PET-OMAD-S+D3(BJ) (machine-learned potential) run on In4Se3S in P3m1 finished: formation energy from the elements = -0.5 eV/atom
DFT (PBEsol) run on rhombohedral InScO3 in R32 finished: formation energy from the elements = -2.6 eV/atom